Relaxed structures from a DFT study of the reaction SiH2(g) + H* → SiH3* (insertion in a surface bond) at a surface Si atom on H-covered 3C-SiC(001)-2×1

They can include metastable forms and reference structures, such as a clean host or a free molecule. Learned potentials proposed many of the starting structures, and made any amorphous part.

A slab (C48H34Si65), relaxed in r2SCAN+rVV10 with the first 48 atoms held:
147
Lattice="12.311 0 0 0 12.311 0 0 0 25" pbc="T T F"
H 1.539 1.739 6
H 4.617 1.739 6
H 7.694 1.739 6
H 10.772 1.739 6
H 1.539 4.416 6
H 4.617 4.416 6
H 7.694 4.416 6
H 10.772 4.416 6
H 1.539 7.895 6
H 4.617 7.895 6
H 7.694 7.895 6
H 10.772 7.895 6
H 1.539 10.572 6
H 4.617 10.572 6
H 7.694 10.572 6
H 10.772 10.572 6
Si 1.539 1.21 7.393
Si 4.617 1.21 7.393
Si 7.694 1.21 7.393
Si 10.772 1.21 7.393
Si 1.539 4.946 7.393
Si 4.617 4.946 7.393
Si 7.694 4.946 7.393
Si 10.772 4.946 7.393
Si 1.539 7.365 7.393
Si 4.617 7.365 7.393
Si 7.694 7.365 7.393
Si 10.772 7.365 7.393
Si 1.539 11.101 7.393
Si 4.617 11.101 7.393
Si 7.694 11.101 7.393
Si 10.772 11.101 7.393
C 0 1.539 8.399
C 3.078 1.539 8.399
C 6.156 1.539 8.399
C 9.233 1.539 8.399
C 0 4.617 8.399
C 3.078 4.617 8.399
C 6.156 4.617 8.399
C 9.233 4.617 8.399
C 0 7.694 8.399
C 3.078 7.694 8.399
C 6.156 7.694 8.399
C 9.233 7.694 8.399
C 0 10.772 8.399
C 3.078 10.772 8.399
C 6.156 10.772 8.399
C 9.233 10.772 8.399
Si 3.09 0 9.527
Si 6.143 0.001 9.527
Si 9.244 0.001 9.527
Si 3.09 3.078 9.457
Si 6.144 3.078 9.458
Si 9.243 3.078 9.458
Si 12.299 3.078 9.455
Si 3.091 6.155 9.527
Si 6.144 6.155 9.527
Si 9.245 6.156 9.526
Si 12.299 6.156 9.525
Si 3.089 9.233 9.456
Si 6.144 9.233 9.456
Si 9.245 9.233 9.456
Si 12.3 9.233 9.456
Si 12.299 12.31 9.525
C 1.538 3.077 10.532
C 7.692 3.078 10.539
C 1.539 9.233 10.534
C 7.695 9.234 10.532
C 4.618 0.001 10.63
C 7.692 0.003 10.578
C 4.618 3.078 10.59
C 10.772 3.078 10.586
C 1.539 6.156 10.574
C 4.618 6.155 10.629
C 7.694 6.155 10.575
C 10.774 6.157 10.625
C 4.616 9.233 10.586
C 10.772 9.233 10.586
C 1.538 12.309 10.573
C 10.773 12.309 10.625
Si 1.536 1.55 11.619
Si 7.69 1.554 11.633
Si 1.538 4.603 11.621
Si 7.694 4.604 11.628
Si 1.539 7.707 11.623
Si 7.696 7.709 11.621
Si 1.539 10.758 11.623
Si 7.695 10.759 11.621
Si 10.772 1.548 11.713
Si 4.615 1.552 11.722
Si 4.618 4.604 11.721
Si 10.774 4.607 11.713
Si 4.617 7.708 11.716
Si 10.773 7.707 11.716
Si 4.617 10.759 11.717
Si 10.772 10.759 11.716
C 0.018 1.543 12.756
C 3.052 1.542 12.752
C 6.168 1.547 12.782
C 9.217 1.538 12.754
C 0.02 4.61 12.757
C 3.057 4.609 12.757
C 6.176 4.616 12.769
C 9.218 4.617 12.754
C 0.02 7.7 12.759
C 3.059 7.7 12.76
C 6.177 7.705 12.755
C 9.214 7.702 12.758
C 0.02 10.765 12.759
C 3.058 10.765 12.76
C 6.177 10.764 12.755
C 9.213 10.766 12.759
Si 0.346 -0.001 13.788
Si 2.727 0 13.787
Si 0.344 3.076 13.8
Si 2.723 3.073 13.792
Si 6.511 3.087 13.834
Si 8.896 3.076 13.784
Si 0.348 6.155 13.789
Si 2.729 6.153 13.789
Si 6.505 6.166 13.788
Si 8.887 6.158 13.79
Si 0.348 9.233 13.805
Si 2.729 9.233 13.805
Si 6.505 9.235 13.802
Si 8.886 9.234 13.804
Si 6.502 12.301 13.794
Si 8.886 12.31 13.79
H 3.438 0.009 15.092
H 9.598 0.001 15.094
H 11.949 0.001 15.093
H 3.436 3.055 15.09
H 9.6 3.075 15.092
H 11.944 3.076 15.104
H 3.44 6.15 15.094
H 5.789 6.173 15.09
H 9.596 6.157 15.095
H 11.95 6.153 15.094
H 3.445 9.233 15.107
H 5.785 9.234 15.102
H 9.602 9.234 15.105
H 11.944 9.233 15.106
H 5.786 12.272 15.093
Si 6.144 3.207 16.149
H 7.132 4.224 16.604
H 6.573 1.898 16.711
H 4.819 3.565 16.711

A slab (C48H34Si65), relaxed in r2SCAN+rVV10 with the first 48 atoms held:
147
Lattice="12.311 0 0 0 12.311 0 0 0 25" pbc="T T F"
H 1.539 1.739 6
H 4.617 1.739 6
H 7.694 1.739 6
H 10.772 1.739 6
H 1.539 4.416 6
H 4.617 4.416 6
H 7.694 4.416 6
H 10.772 4.416 6
H 1.539 7.895 6
H 4.617 7.895 6
H 7.694 7.895 6
H 10.772 7.895 6
H 1.539 10.572 6
H 4.617 10.572 6
H 7.694 10.572 6
H 10.772 10.572 6
Si 1.539 1.21 7.393
Si 4.617 1.21 7.393
Si 7.694 1.21 7.393
Si 10.772 1.21 7.393
Si 1.539 4.946 7.393
Si 4.617 4.946 7.393
Si 7.694 4.946 7.393
Si 10.772 4.946 7.393
Si 1.539 7.365 7.393
Si 4.617 7.365 7.393
Si 7.694 7.365 7.393
Si 10.772 7.365 7.393
Si 1.539 11.101 7.393
Si 4.617 11.101 7.393
Si 7.694 11.101 7.393
Si 10.772 11.101 7.393
C 0 1.539 8.399
C 3.078 1.539 8.399
C 6.156 1.539 8.399
C 9.233 1.539 8.399
C 0 4.617 8.399
C 3.078 4.617 8.399
C 6.156 4.617 8.399
C 9.233 4.617 8.399
C 0 7.694 8.399
C 3.078 7.694 8.399
C 6.156 7.694 8.399
C 9.233 7.694 8.399
C 0 10.772 8.399
C 3.078 10.772 8.399
C 6.156 10.772 8.399
C 9.233 10.772 8.399
Si 3.09 0 9.526
Si 6.143 0 9.526
Si 9.245 0 9.526
Si 12.299 0 9.526
Si 3.09 3.077 9.455
Si 6.145 3.079 9.457
Si 9.245 3.078 9.457
Si 12.299 3.078 9.457
Si 3.091 6.156 9.526
Si 6.145 6.155 9.528
Si 9.246 6.155 9.528
Si 12.298 6.155 9.527
Si 3.089 9.234 9.455
Si 6.144 9.233 9.456
Si 9.244 9.233 9.457
Si 12.298 9.233 9.457
C 1.54 3.076 10.531
C 7.697 3.081 10.537
C 1.538 9.233 10.533
C 7.694 9.233 10.534
C 1.538 -0.001 10.575
C 4.616 0 10.627
C 7.693 0.001 10.573
C 10.773 0 10.627
C 4.616 3.076 10.584
C 10.771 3.079 10.588
C 1.54 6.155 10.574
C 4.617 6.155 10.627
C 7.697 6.155 10.58
C 10.771 6.155 10.631
C 4.615 9.235 10.584
C 10.771 9.232 10.588
Si 1.539 1.551 11.623
Si 7.694 1.552 11.621
Si 1.542 4.601 11.618
Si 7.7 4.607 11.634
Si 1.539 7.707 11.622
Si 7.695 7.708 11.627
Si 1.538 10.758 11.623
Si 7.693 10.76 11.621
Si 4.617 1.551 11.716
Si 10.772 1.551 11.716
Si 4.617 4.6 11.713
Si 10.774 4.604 11.723
Si 4.615 7.709 11.714
Si 10.771 7.707 11.721
Si 4.616 10.76 11.716
Si 10.772 10.76 11.716
C 0.019 1.545 12.759
C 3.058 1.544 12.759
C 6.175 1.545 12.759
C 9.212 1.544 12.754
C 0.027 4.606 12.751
C 3.06 4.608 12.756
C 6.173 4.604 12.754
C 9.222 4.613 12.784
C 0.02 7.699 12.759
C 3.058 7.701 12.757
C 6.171 7.707 12.755
C 9.212 7.708 12.767
C 0.019 10.764 12.76
C 3.057 10.765 12.759
C 6.174 10.767 12.758
C 9.212 10.77 12.755
Si 0.348 -0.001 13.789
Si 2.729 -0.001 13.789
Si 6.503 0 13.788
Si 8.884 0.002 13.786
Si 0.35 3.078 13.803
Si 2.731 3.077 13.804
Si 6.503 3.077 13.806
Si 8.888 3.068 13.81
Si 0.356 6.148 13.776
Si 2.734 6.154 13.784
Si 6.494 6.154 13.769
Si 8.878 6.168 13.82
Si 0.348 9.231 13.806
Si 2.73 9.232 13.805
Si 6.502 9.235 13.806
Si 8.883 9.245 13.802
H 3.439 0 15.094
H 5.794 0.001 15.093
H 9.596 0.001 15.09
H 11.951 -0.001 15.095
H 9.609 3.034 15.105
H 3.447 3.077 15.105
H 5.784 3.077 15.105
H 11.943 3.089 15.103
H 11.963 6.124 15.08
H 3.438 6.153 15.092
H 5.796 6.152 15.081
H 3.445 9.232 15.106
H 5.786 9.235 15.107
H 9.604 9.248 15.101
H 11.942 9.228 15.107
Si 9.287 6.326 16.13
H 10.586 6.834 16.634
H 8.216 7.244 16.609
H 9.025 4.989 16.727

A slab (C48H34Si65), relaxed in r2SCAN+rVV10 with the first 48 atoms held:
147
Lattice="12.311 0 0 0 12.311 0 0 0 25" pbc="T T F"
H 1.539 1.739 6
H 4.617 1.739 6
H 7.694 1.739 6
H 10.772 1.739 6
H 1.539 4.416 6
H 4.617 4.416 6
H 7.694 4.416 6
H 10.772 4.416 6
H 1.539 7.895 6
H 4.617 7.895 6
H 7.694 7.895 6
H 10.772 7.895 6
H 1.539 10.572 6
H 4.617 10.572 6
H 7.694 10.572 6
H 10.772 10.572 6
Si 1.539 1.21 7.393
Si 4.617 1.21 7.393
Si 7.694 1.21 7.393
Si 10.772 1.21 7.393
Si 1.539 4.946 7.393
Si 4.617 4.946 7.393
Si 7.694 4.946 7.393
Si 10.772 4.946 7.393
Si 1.539 7.365 7.393
Si 4.617 7.365 7.393
Si 7.694 7.365 7.393
Si 10.772 7.365 7.393
Si 1.539 11.101 7.393
Si 4.617 11.101 7.393
Si 7.694 11.101 7.393
Si 10.772 11.101 7.393
C 0 1.539 8.399
C 3.078 1.539 8.399
C 6.156 1.539 8.399
C 9.233 1.539 8.399
C 0 4.617 8.399
C 3.078 4.617 8.399
C 6.156 4.617 8.399
C 9.233 4.617 8.399
C 0 7.694 8.399
C 3.078 7.694 8.399
C 6.156 7.694 8.399
C 9.233 7.694 8.399
C 0 10.772 8.399
C 3.078 10.772 8.399
C 6.156 10.772 8.399
C 9.233 10.772 8.399
Si 3.09 0 9.526
Si 6.143 0 9.526
Si 9.246 0 9.526
Si 12.299 0 9.526
Si 3.09 3.078 9.457
Si 6.143 3.078 9.457
Si 9.245 3.078 9.456
Si 12.3 3.077 9.455
Si 3.09 6.156 9.528
Si 6.143 6.156 9.528
Si 9.245 6.156 9.527
Si 12.299 6.156 9.526
Si 3.09 9.233 9.457
Si 6.143 9.233 9.457
Si 9.245 9.233 9.456
Si 12.3 9.234 9.455
C 1.539 3.077 10.533
C 7.693 3.079 10.536
C 1.539 9.234 10.533
C 7.693 9.232 10.536
C 1.539 0 10.575
C 4.616 0 10.627
C 7.696 0 10.572
C 10.773 0 10.626
C 4.617 3.08 10.589
C 10.773 3.075 10.582
C 1.539 6.155 10.575
C 4.618 6.156 10.632
C 7.693 6.156 10.58
C 10.772 6.155 10.626
C 4.617 9.231 10.589
C 10.773 9.236 10.582
Si 1.539 1.552 11.623
Si 7.695 1.55 11.622
Si 1.538 4.603 11.621
Si 7.696 4.603 11.629
Si 1.538 7.708 11.621
Si 7.696 7.708 11.629
Si 1.54 10.759 11.623
Si 7.695 10.761 11.622
Si 4.617 1.551 11.717
Si 10.773 1.55 11.716
Si 4.614 4.605 11.724
Si 10.775 4.599 11.71
Si 4.614 7.706 11.724
Si 10.775 7.712 11.71
Si 4.617 10.76 11.717
Si 10.773 10.761 11.716
C 0.02 1.545 12.758
C 3.058 1.546 12.76
C 6.177 1.543 12.753
C 9.214 1.544 12.758
C 0.018 4.607 12.753
C 3.053 4.61 12.761
C 6.171 4.61 12.777
C 9.222 4.602 12.755
C 0.018 7.704 12.753
C 3.053 7.701 12.761
C 6.171 7.701 12.778
C 9.222 7.709 12.755
C 0.02 10.766 12.758
C 3.058 10.765 12.761
C 6.177 10.768 12.753
C 9.214 10.767 12.758
Si 0.348 0 13.789
Si 2.73 0 13.79
Si 6.503 0 13.785
Si 8.885 0 13.788
Si 0.346 3.078 13.804
Si 2.727 3.078 13.807
Si 6.506 3.065 13.811
Si 8.886 3.073 13.808
Si 0.336 6.156 13.779
Si 2.708 6.155 13.784
Si 6.566 6.155 13.777
Si 8.911 6.155 13.767
Si 0.346 9.233 13.803
Si 2.727 9.233 13.807
Si 6.506 9.246 13.811
Si 8.886 9.238 13.808
H 5.437 6.155 15.001
H 3.438 0 15.096
H 5.791 0 15.088
H 9.593 0.001 15.094
H 11.948 0 15.092
H 5.775 3.035 15.101
H 3.443 3.084 15.109
H 9.6 3.076 15.11
H 11.937 3.081 15.102
H 3.375 6.156 15.109
H 9.572 6.154 15.093
H 11.935 6.154 15.082
H 3.443 9.228 15.108
H 9.599 9.235 15.11
H 11.938 9.23 15.102
H 5.775 9.276 15.101
H 7.084 5.042 16.062
H 7.086 7.271 16.057
Si 6.128 6.158 16.46
